Compound	Space group	Functional	Calculated least direct gap [eV]	Calculated band gap with spin-orbit coupling [eV]	Calculated least direct gap with spin-orbit coupling [eV]
beta-HfMo2O8	C2/c	HSE06 hybrid DFT	4.45	4.38	4.45